We ran RPBE//rev-vdW-DF2 on the reaction Ru(EtCp)2* → Ru(cyclo[C(CH2CH2)CHCHCHCH])(EtCp)* + H* on Al/Ru-terminated RuAl(110) and found that its transition-state energy referenced to the vapour-phase reactant is 1.50 eV. We ran hybrid DFT (HSE06) on the Cu_{Y} defect in cubic Y₂O₃ in Ia3̄ (Y site, CN = 6 (O), d_avg = 2.28 Å, M = 1 μB (q = +1), 2 μB (q = 0), metastable at q = +1) (remark: may be a broken-symmetry spin state; the host itself traps this carrier about as well) and found that its donor level (+1/0) above E_v is 0.53 eV and its donor level (+1/0) below E_c is 5.13 eV. We ran rev-vdW-DF2 on the reaction MoO2Br2* → MoOBr2* + O* on Si-terminated Mo3Si(110) precovered with 14.8 H per nm² (1.35 nm² cell) (remark: this method missed its lab check on clean surfaces' barriers; the barrier may be too high, as the path starts above the reactants' lowest state; the layer rearranges into a higher form than its reference, and a lower one may exist) and found that its transition-state energy referenced to the vapour-phase reactant is -1.71 eV and its ΔE_TS relative to the clean surface (gas-phase reference for both) is 0.90 eV. We ran transition-state theory with Eckart tunneling on CCSD(T)//ωB97X-D3(BJ) on the gas-phase reaction of AlF₃ with CH₃C(O)OH to form Al(CH₃C(O)O)F₂ by proton transfer and HF elimination (remark: the same calculation in ωB97M-V missed its lab check on rates; in ωB97M-V at 300 °C it's limited by collisions, so only an upper bound; overstated, as the saddle lies below the reactants; the pair may be trapped as a complex) and found that its log10 k at 100 °C (high-pressure limit, k in cm³ molecule⁻¹ s⁻¹) is -9.4, its log10 k at 200 °C (high-pressure limit, k in cm³ molecule⁻¹ s⁻¹) is -9.5, its log10 k at 300 °C (high-pressure limit, k in cm³ molecule⁻¹ s⁻¹) is -9.8 and its log10 k at 400 °C (high-pressure limit, k in cm³ molecule⁻¹ s⁻¹) is -10.3. When one impact of a neutral 25 eV Ar atom on Si(111), with one H on each top Si atom, after 5.2 exchanges per nm² of H for Cl (incident along the normal, on a line that passes 1.16 Å from Cl 2.0 Å above the top and 1.16 Å from Si 0.1 Å below the top, slab at 0 K) is calculated with PBEsol on r2SCAN geometries (remark: not checked against measurements; one trajectory, not a mean), the net impact-induced energy change after slab relaxation, counting departed species at rest and taking the unimpacted slab plus free projectile as zero is 4.33 eV. When gaseous ClO2 (name: chlorine dioxide) is calculated with binary-encounter-Bethe (BEB) theory on G0W0 levels//ωB97X-D3(BJ) (remark: not checked against measurements), the electron energy at which the ionization cross section peaks is 93 eV. We ran PBEsol on HSE06 geometries on Se on O's site in monoclinic ZrO2 in P21/c (charge +3, spin 1/2, on the O site with 3 Zr at a mean 2.09 Å, about C1 symmetry, nucleus: Zr with 7 O at 2.03 to 2.30 Å and 1 Se at 3.54 Å, 3.54 Å from the atom with the most spin) (remark: this charge is never the stable one; the isotropic part lacks core polarization) and found that its b(⁹¹Zr) (axial hf coupling, A∥ = a + 2b) is -1.55 MHz. We ran rev-vdW-DF2//r2SCAN+rVV10 on the reaction O-Ni(dmamp)* + H2O → O-Ni(OH)* + Hdmamp (co-reactant's ligand exchange; following O-H* + Ni(dmamp)2 → O-Ni(dmamp)* + Hdmamp; the grafted Ni is bonded to one O and one OH of the surface; dmamp = 1-dimethylamino-2-methyl-2-propoxo) on α-cristobalite SiO₂(101) surface with a single-silanol density of 4.9 nm⁻² (1.63 nm² supercell) (remark: not checked against measurements; the reference surface isn't in its lowest form; the reference surface relaxed to a lower form) and found that its product desorption energy is 1.88 eV. When an O atom (bonded to 2 Ga and 1 Zn; 2.65 Å from the defect) at an O vacancy with one H 2.0 Å away (charge -1; as H on metal; the missing O was bonded to 2 Ga and 2 Zn; the metals nearest to the vacant site are Ga at 1.5 Å, Zn at 1.6 Å, Ga at 2.0 Å, Zn at 2.7 Å and Zn at 2.8 Å) in amorphous GaZnO_x (Ga/Zn = 2/1) is calculated with LAK on r2SCAN geometries (remark: such values missed their lab check; a learned potential made the glass; metals trap two of the electrons), the electric quadrupole coupling constant C_Q of the O-17 nucleus is 4.80 MHz. When an H atom (neighbours Zn at 1.61 Å (which has 3 O), Ga at 1.84 Å (4 O); nearest O at 2.44 and 2.51 Å) at an O vacancy holding one H (charge -1; as H on metal; the missing O was bonded to 1 Ga and 3 Zn; nearest metals Ga at 1.6 Å, Zn at 1.8 Å, Zn at 2.1 Å, Zn at 2.7 Å and Ga at 3.2 Å) in amorphous GaZnO_x (Ga/Zn = 1/5) is calculated with LAK on r2SCAN geometries (remark: such values missed their lab check, which had only other elements; a learned potential made the glass; metals trap two of the electrons, and in HSE06 such forms are almost never as stable as charge +1), the ²H quadrupole coupling C_Q (eQV_zz/h) is 0.049 MHz and the η (EFG) is 0.81. We ran r2SCAN+rVV10 on the reaction As-Se + HF → As-F + H-Se of one molecule with one As-Se bond in As₂Se₃ glass (at the TS for cleavage of one typical As–Se bond (length 2.4 Å, As–Se–As angle 100°, As center bound to 3 Se, departing Se to 2 As)) (remark: a learned potential made the glass; the highest of 2 saddles) and found that its imaginary frequency (rest of the glass fixed) is 87 cm⁻¹, its distance between the attacked As and the leaving Se is 3.23 angstrom, its separation between the As under attack and the incoming molecule's F is 1.82 angstrom, its distance between the attacking molecule's fluorine and the transferring hydrogen is 2.27 angstrom and its separation between the departing selenium and the hydrogen being transferred is 1.48 angstrom. We ran r2SCAN+rVV10 on the reaction H2(g) + CH3* → H* + CH4(g) (exchange with a surface group; the molecule's H atom bonds to the surface group's C atom, and the rest of the molecule stays on the surface) at a surface Ga atom on otherwise clean GaSb(110) (a neighbouring Sb bears H, 1.58 nm² cell) and found that its Bader charge of reacting C (TS) is -0.44 e. When monoclinic (P21/c) ZrO2 with Si on 3.12% of the cation sites and Sn on 3.12% of the cation sites (stress-free, one quasi-random Zr30SiSnO64 cell) is calculated with HSE06 on r2SCAN+rVV10 geometries (remark: not checked against measurements), the calculated bandgap energy (counting any defect levels) is 5.16 eV. We ran DD-RSH-CAM on the Na_{Al} defect in Al₇GaN₈ in Cm (ordered alloy, Wyckoff position 2a, coordinated by 4 N at an average distance of 1.90 Å) (remark: a further charge may be stable) and found that its upper limit of the stable charge-state range is 1 e. When monoclinic P21/c HfO₂ co-doped with Sr (3.12%) and Mo (3.12%) on the cation sublattice (zero pressure, one Hf₃₀SrMoO₆₄ SQS) is calculated with r2SCAN+rVV10 (remark: not checked against measurements), the shortest pseudocubic lattice parameter is 5.101 angstrom, the intermediate pseudocubic lattice parameter is 5.199 angstrom and the longest pseudocubic lattice parameter is 5.254 angstrom. We ran rev-vdW-DF2 on the reaction Ru(tmm)(CO)3(g) + 11 H2O(g) → Ru(s) + 7 CO2(g) + 14 H2(g) (tmm: trimethylenemethane) (remark: this method missed its lab check, putting depositions too far uphill) and found that its reaction energy without zero-point or thermal corrections is 3.61 eV, its reaction Gibbs energy at 200 °C with all gaseous species at partial pressures of 1 bar is -3.24 eV, its reaction Gibbs energy at 300 °C with all gaseous species at partial pressures of 1 bar is -4.16 eV and its reaction Gibbs energy at 400 °C with all gaseous species at partial pressures of 1 bar is -5.12 eV. We ran r2SCAN+rVV10 on the etch step ClF3(g) → ClF2 (near the surface, with no covalent bond to it) + F (on 1 Se), where the ClF2 is held as an anion (ClF3 breaking its Cl-F bond) on monolayer WSe2 (1.51 nm² cell) and found that its zero-point contribution to the activation barrier measured from the adsorbed reactant is -0.02 eV, its zero-point vibrational energy (ZPVE) contribution to the transition state energy relative to isolated reactants is -0.03 eV, its zero-point energy term in the adsorption energy of the pre-reaction complex is 0 eV and its ZPE correction to the reaction energy (separated reactants → product) is -0.02 eV. We ran r2SCAN on r2SCAN+rVV10 geometries on a surface N atom (bonded to 3 Al, and to Si of the adsorbate; 0.1 Å above the adsorbate-free surface's top heavy atom) beside the adsorbed product of the step SiH3(NiPr2) → SiH3* + NiPr2* on clean AlN(101̄0) (θ = 1.08 nm⁻²) (remark: the product may have lower forms) and found that its ground-state QTAIM charge of N is -2.38 e and its atoms-in-molecules (AIM) charge on N with the core vacancy present and its charge counted is -1.77 e. We ran LAK on r2SCAN geometries on an O atom (bonded to 2 In and 2 Ga; 3.27 Å from the defect) at an O vacancy (charge +2; the missing O was bonded to 1 In and 2 Ga; nearest metals Ga at 2.3 Å, Ga at 2.4 Å, In at 2.6 Å, Zn at 2.8 Å and Ga at 3.1 Å) in amorphous mixed oxide of indium, gallium and zinc in the atomic proportions 2:3:1 (remark: such values missed their lab check; a learned potential made the glass; includes a lasting rearrangement of the glass) and found that its electric quadrupole coupling constant C_Q of the O-17 nucleus is 3.52 MHz. When a Zn atom (bonded to 4 O and 1 H; to 5 O without the defect; 1.77 Å from the defect) at an O vacancy holding one H (charge -1; as H on metal; the missing O was bonded to 2 In and 1 Zn; nearest metals In at 1.8 Å, In at 1.9 Å, Zn at 2.2 Å, Ga at 2.8 Å and Ga at 3.0 Å) in InGaZnO₄ in the amorphous phase is calculated with DFT (r2SCAN) (remark: not checked against measurements; a learned potential made the glass; the structure isn't a minimum in HSE06; it may ionize in a larger cell; metals trap two of the electrons, and in HSE06 such forms are almost never as stable as charge +1; without the cell's charged background, about 0.2 eV higher per unit of positive charge; with the core hole its sign may differ), the initial-state Zn 1s core-level shift (CLS) from the mean Zn binding energy in the defect-free film is -0.22 eV and the Zn 1s BE shift (initial state only, same atom, defective minus pristine) is 0.28 eV. We ran rev-vdW-DF2 on diffusion of the interstitial N along the coincidence interface of Al3Sc(111) with two sheets of graphene (near-coincidence match of 3:16 surface cells, in-plane rotation 30°, misfit accommodated by straining graphene 1.8% and 1.8%) (remark: the same calculation in r2SCAN missed its lab check; an idealized interface) and found that its E_segr vs the same defect in bulk Al₃Sc (<0 = bound) is -0.61 eV. We ran transition-state theory on r2SCAN+rVV10 on the ligand transfer F* + Ga(NMe2)3 → NMe2* + GaF(NMe2)2, which hands NMe2 to a top Zn atom (originally bonded to 4 F and 1 O) on F-terminated wurtzite ZnO(101̄0) with 11.9 F/nm² (1.34 nm² supercell) (remark: this method missed its lab check on barriers; a higher saddle may lie on the way; its electronic state is in doubt; the path was followed in a higher electronic state; the products lie above the transition state; the surface is metastable, as it has a lower form) and found that its log10 of the rate constant (s⁻¹) from the adsorbed state at 150 °C is -5.1, its log10 of the rate constant (s⁻¹) from the adsorbed state at 250 °C is -1.5 and its log10 of the rate constant (s⁻¹) from the adsorbed state at 350 °C is 0.9. We ran DFT (r2SCAN) on diffusion of interstitial W in AlTi₂C in P6₃/mmc (remark: not checked against measurements; a lower, disordered structure isn't counted; a lower path may be missing) and found that its barrier to migration parallel to the (001) plane is 0.28 eV, its upper bound on the barrier to 3D long-range migration, E_m is 6.66 eV, its dissolution energy of W at the rate-limiting saddle point (reference: bulk tungsten) is 3.00 eV and its activation energy for migration as a true interstitial, with no stop on a host atom's site is 0.27 eV. We ran DFT (PBEsol) on the band of the symmetric C-H stretch of CH3 bonded to C (one mode per cell) at the reacting site after the step N-H* + Si(nPr)(OMe)3 → N-Si(nPr)(OMe)2* + MeOH on (0001) surface of β-Si₃N₄ bearing 6.0 NH₂ and 6.0 NH per square nanometer (1.5 nm² surface cell) (remark: not checked against measurements; the product may have lower forms) and found that its surface-normal component of the infrared intensity per cell is 1.9 km/mol. When the etch step (*As)(*AsH)(*F)InF2 → the surface without it + InF3(g) (InF3 leaving; once the site has reacted with 3 HF) on clean InAs(110) (1.57 nm² supercell) is calculated with ωB97M-V//r2SCAN+rVV10 (remark: not checked against measurements), the ΔE_r for forming the separated products is 2.45 eV and the E_des of the gaseous product is 2.25 eV. We ran rev-vdW-DF2 on r2SCAN+rVV10 geometries on the reaction Ge-O + CH3OH → Ge-OCH3 + H-O of one molecule with one Ge-O bond in GeO₂ glass (scission of a representative 1.74 Å bond, with 4 O around the attacked germanium and 2 Ge subtending 126° at the leaving oxygen) (remark: not checked against measurements; a learned potential made the glass; other bonds change too) and found that its reactant complex energy with respect to the isolated molecule and the empty glass is -0.42 eV. When the K_{Al} defect in Al₇ScN₈ in Cm (chemically ordered alloy, 2a site, 4 N neighbors, mean bond length 1.91 Å, elemental reservoirs) is calculated with r2SCAN with HSE06 band edges (remark: a lower state may be missing; not converged with the cell's size; not checked against measurements), the midgap formation energy is 7.19 eV and the ground-state defect charge for E_F − E_V = E_g/2 is -2 e. We ran hybrid DFT (HSE06) on the (La_{Zr} + Hᵢ) complex in ZrSiO₄ in I4₁/amd (charge +2, spin 1, about C1 symmetry, nucleus: O with 1 Si at 1.60 Å, 1 Zr at 2.17 Å and 1 La at 2.41 Å, 2.33 Å from the atom with the most spin) (remark: the defect's images may have set the spin's place) and found that its ¹⁷O isotropic hyperfine coupling constant is -5.87 MHz, its electron–nuclear dipolar coupling constant T for ¹⁷O (A∥ = A_iso + 2T) is -16.0 MHz, its ¹⁷O quadrupole coupling constant is 4.49 MHz, its quadrupole asymmetry parameter is 0.25, its spin density integrated over the atom's Voronoi cell is 0.181 electrons and its PAW-sphere s spin population of the atom is 0.003 electrons. When diffusion of interstitial Re in Pd₂Si in P6̄2m is calculated with RPBE on r2SCAN geometries (remark: not checked against measurements), the true interstitial energy above the ground-state configuration on a host lattice site is 0.08 eV. We ran r2SCAN+rVV10 on the reaction PH3(g) → PH2* + H* (dissociative adsorption; PH2 goes to the Ga atom and H to the As atom) at two bonded surface atoms (bare Ga and bare As) on clean GaAs(110) surface under +1.5% in-plane strain (1.39 nm² supercell) and found that its length of the newly formed P-Ga bond in the product is 2.33 angstrom and its length of the newly formed H-As bond in the product is 1.51 angstrom. When the Nb_{As} defect in monoclinic As₂Te₃ (Wyckoff position 4i, 6-fold coordinated by Te, average bond length 2.87 Å) is calculated with DD-RSH-CAM (remark: not converged with the cell's size; spin-orbit coupling matters here, and is left out; less sure for a partly filled d or f shell; a charge may not be stable; this method missed its lab check), the transition level (+1/−2) above E_v is 0.51 eV and the transition level (+1/−2) below E_c is 0.10 eV. When the (F_{O} + In_{Sn}) complex in rutile SnO₂ in P4₂/mnm (charge +1, spin 1/2, about Cs symmetry, nucleus: Sn with 6 O at 2.04 to 2.09 Å, 4.79 Å from the atom with the most spin, mean of 2 alike) is calculated with hybrid DFT (HSE06) (remark: the isotropic part lacks core polarization), the smallest-magnitude principal value of the ¹¹⁹Sn hyperfine tensor is 14.9 MHz, the ¹¹⁹Sn hyperfine A-tensor eigenvalue with the second-largest absolute value is 17.6 MHz and the tin-119 hyperfine tensor eigenvalue with the largest absolute value is 17.6 MHz.